Calculated properties

Zn diffusion along the (10-12)[1-210] symmetric tilt grain boundary in hcp Ru was studied in RPBE (remark: the same calculation in r2SCAN missed its lab check; may depend on the cell's width), where its migration barrier of the Zn interstitial or interstitialcy (along [1-210]) equals 0.65 eV and its migration barrier of the Zn interstitial or interstitialcy (along [10-1-1]) equals 1.30 eV.
Within r²SCAN+rVV10, layered hexagonal phase of AlN containing zinc at 16.7% and hafnium at 16.7% of the cation sites, constrained to stay flat (pinned to the wurtzite polymorph's (0001) surface mesh, biaxial in-plane strain of -3%, cation disorder from a single Al₃₂Zn₈Hf₈N₄₈ SQS) (remark: not checked against measurements) is found to have a lattice constant a of 3.117 Å and a lattice constant c of 5.031 Å.
Within rev-vdW-DF2, cyclo[CH(SiI2)CHCHCHCH] adsorbed on Si-terminated Mo5Si3(110) (remark: this method missed its lab check; some starts fell apart, so it may be short-lived) is found to have a formation energy (against HI(g), SiH4(g), CH4(g) and H2(g)) of 2.04 eV.
Within ωB97X-D3(BJ), the reactant-side complex in the gas-phase protolytic ligand exchange RhF₆ + HN(CH₃)₂ → Rh(N(CH₃)₂)F₅ + HF (spin quartet) is found to have a H-F distance (bond that the reaction forms) of 1.52 Å and a H-F Mayer bond order (bond that the reaction forms) of 0.18.
interstitial Cl in amorphous Ga-Zn-O with an Ga/Zn atomic ratio of 1/1 was studied in DD-PBE0 (remark: a learned potential made the glass; not checked against measurements; a lower hop is often missed; one hop doesn't show how mobile it is), where its standard deviation over sites of the lowest single-hop barrier (charge -1, Cl moves to another place) equals 0.68 eV.
the RhCl₃···SiF₂ reactant complex on the gas-phase insertion pathway to Rh(SiClF₂)Cl₂ (singlet state) was studied in ωB97X-D3(BJ), where its Rh-Cl distance (bond that the reaction breaks) equals 2.20 Å, its Rh-Cl Mayer bond order (bond that the reaction breaks) equals 0.93, its Rh-Si distance (bond that the reaction forms) equals 3.19 Å, its Rh-Si Mayer bond order (bond that the reaction forms) equals 0.05, its Si-Cl distance (bond that the reaction forms) equals 2.63 Å and its Si-Cl Mayer bond order (bond that the reaction forms) equals 0.35.
gaseous BH(AsH3) (name: (arsine)hydridoboron) was studied in CCSD(T)//ωB97X-D3(BJ) (remark: not checked against measurements; a ground state's spin is unsure; a species has a lower, rearranged form; the neutral has a lower form; this method's vertical and adiabatic electronic energies are in an impossible order, so at least one is poor), where its adiabatic electron affinity (the anion is rearranged) equals 3.77 eV.
The V_O-Sc_Hf associate in monoclinic HfO₂ (P2₁/c) (on O bonded to 3 Hf at 2.08 Å on average, magnetization 0 μB per cell at charge +1 and 1 μB per cell at charge 0, not the lowest-energy form at charge 0) was studied in hybrid DFT (HSE06) (remark: from an extrapolated curve; such barriers missed their lab check, and real ones can be far lower), where its classical capture barrier from the configuration-coordinate curves (electron capture at charge +1) equals 0.03 eV.